Computed values

Q: What does transition-state theory on r2SCAN+rVV10 give for SiH3Cl adsorbed on methylated a-SiO2 representing SiOCH, with surface densities of 2.8 nm⁻² for Si-CH3 and 1.4 nm⁻² for OH (10 Pa gas pressure, 1.45 nm² cell) (remark: not checked against measurements; one patch of a glass that a learned potential made; the slab may have a lower form)?
A: The log10(θ) at adsorption-desorption equilibrium for the intact molecule, 250 °C, reactions ignored is -7.8.

Q: What does transition-state theory on rev-vdW-DF2//r2SCAN+rVV10 give for bis(cyclopentadienyl)dihydridomolybdenum adsorbed on a-TiO2 with an OH site density of 4.1 sites/nm² (10 Pa gas pressure, 1.46 nm² cell) (remark: not checked against measurements; one patch of a glass that a learned potential made)?
A: The log10(θ) at adsorption-desorption equilibrium for the intact molecule, 250 °C, reactions ignored is -2.6.